First-principles data

compound & symmetry & system & theory & remark & result \\
\hline
ordered Ge$_{0.5}$Si$_{0.5}$C & R3m, rhombohedral & - & PET-OMAD-S (machine-learned potential) & - & V/N 11.5 Å³/atom \\
Mn2FeNi9 & Cmmm & - & GGA-PBEsol & - & magnetic moment per atom 1.22 μB/atom \\
ZrRuGe$_{2}$Si$_{2}$ & C2, monoclinic & -2% uniaxial strain along [010] & MACE-MPA-0 (machine-learned potential) & - & total energy per atom referenced to zero strain 2.602 meV atom⁻¹; uniaxial tensile stress (negative in compression) -2.769 GPa \\
SrAu$_{5}$ & P6/mmm, hexagonal & - & GGA-PBE & - & enthalpy of formation -0.46 eV/atom \\
RbAlBr$_{4}$ & P2$_{1}$/c, monoclinic & - & GGA-PBEsol & without LO-TO splitting & highest-frequency Γ mode without LO–TO splitting 365 cm-1 \\
ordered Ti$_{1.5}$Hf$_{1.5}$AlC$_{2}$ & P$\bar{3}$m1, trigonal & - & rev-vdW-DF2 & - & D(E) averaged from about 0.4 eV below to about 0.4 eV above E$_{F}$ 0.288 states/eV per atom \\
Sr$_{2}$Au$_{3}$Sb$_{3}$O$_{8}$ & R32, rhombohedral & - & GGA-PBE & - & V/N 15.8 Å³/atom \\
Sr3Ru2NiO9 & Cmcm & - & r²SCAN & - & maximum atom-resolved spin moment 1.710 Bohr magnetons \\
NaGe$_{5}$ & P$\bar{4}$2$_{1}$m, tetragonal & +2% uniaxial strain along [110] & LDA & - & D(E) averaged from about 0.4 eV below to about 0.4 eV above E$_{F}$ 0.204 states/eV per atom; uniaxial tensile stress (negative in compression) 2.505 GPa \\
MgPb & Pmma & +3% biaxial strain in the (001) plane, other dimensions held & GGA-PBEsol & doubtful & D(E) averaged from about 0.2 eV below to about 0.2 eV above E$_{F}$ 0.417 states/eV per atom; total energy per atom referenced to zero strain 13.57 meV atom⁻¹ \\
TiFeH$_{2}$ & Pmma, orthorhombic & - & r²SCAN & doubtful: it includes the strain energy of another functional's geometry & energy difference ΔE with respect to the Cmmm phase -25.70 meV atom⁻¹ \\
ordered Hf$_{0.25}$Zr$_{0.25}$Ti$_{0.5}$Se$_{2}$ & Pmm2, orthorhombic & - & GGA-PBEsol & - & enthalpy of formation -1.08 eV/atom \\